Computed values

r2SCAN predicts that Ca2Cu3Ga4Si [P-4m2, no. 115] has an average QTAIM charge of Ca of 1.39 e, an average QTAIM charge of Cu of -0.51 e, an average QTAIM charge of Ga of -0.20 e and an average QTAIM charge of Si of -0.44 e.

r2SCAN gives Au5SnGe [P4/mmm, no. 123] an average QTAIM charge of Au of -0.27 e, an average QTAIM charge of Sn of 0.80 e and an average QTAIM charge of Ge of 0.57 e.

r2SCAN gives CsNi(CN)2Br [I4/mmm, no. 139] an average QTAIM charge of Cs of 0.88 e, an average QTAIM charge of Ni of 1.04 e, an average QTAIM charge of C of 0.85 e, an average QTAIM charge of N of -1.46 e and an average QTAIM charge of Br of -0.68 e.

r2SCAN gives HfTiSbAs [P-6m2, no. 187] an average QTAIM charge of Hf of 1.60 e, an average QTAIM charge of Ti of 1.37 e, an average QTAIM charge of Sb of -1.24 e and an average QTAIM charge of As of -1.73 e.

r2SCAN gives Zr5RuSb3 [P63/mcm, no. 193] an average QTAIM charge of Zr of 1.24 e, an average QTAIM charge of Ru of -1.62 e and an average QTAIM charge of Sb of -1.53 e.

r2SCAN predicts that YIrZn [Pnma, no. 62] has an average QTAIM charge of Y of 1.71 e, an average QTAIM charge of Ir of -1.80 e and an average QTAIM charge of Zn of 0.08 e.

r2SCAN gives LaMg4Al2 [Cmmm, no. 65] an average QTAIM charge of La of 1.34 e, an average QTAIM charge of Mg of 0.83 e and an average QTAIM charge of Al of -2.34 e.

r2SCAN gives AgBiO(SeO4) [C2/c] an average QTAIM charge of Ag of 0.68 e, an average QTAIM charge of Bi of 2.06 e, an average QTAIM charge of Se of 2.92 e and an average QTAIM charge of O of -1.13 e.